## Mo(CH2CHCHCH2)* → Mo* + CH2CHCHCH2* on the Mo(110) surface
harmonic transition-state theory on r²SCAN+rVV10//rev-vdW-DF2 results
remark: the same calculation in rev-vdW-DF2 missed its lab check on barriers
log10 of the forward rate constant in s⁻¹ at 200 °C: 5.4
log10 of the forward rate constant in s⁻¹ at 300 °C: 6.8
log10 of the forward rate constant in s⁻¹ at 400 °C: 7.8
300 °C reverse rate constant per site at unit coverages, log10(k/s⁻¹): 6.6

## reaction RuO(PhEt)* → Ru(PhEt)* + O* on Ru(0001), PhEt: ethylbenzene
harmonic transition-state theory on rev-vdW-DF2 results
remark: this method missed its lab check on barriers
log10 of the forward rate constant in s⁻¹ at 200 °C: 11.5
log10 of the forward rate constant in s⁻¹ at 300 °C: 11.8
log10 of the forward rate constant in s⁻¹ at 400 °C: 12.0
300 °C reverse rate constant per site at unit coverages, log10(k/s⁻¹): 6.2

## CH3CH2CH2C* → CH3CH2CHC* + H* on Rh(211)
harmonic transition-state theory on RPBE//rev-vdW-DF2 results
log10 of the forward rate constant in s⁻¹ at 200 °C: 9.5
log10 of the forward rate constant in s⁻¹ at 300 °C: 10.0
log10 of the forward rate constant in s⁻¹ at 400 °C: 10.5
300 °C reverse rate constant per site at unit coverages, log10(k/s⁻¹): 7.7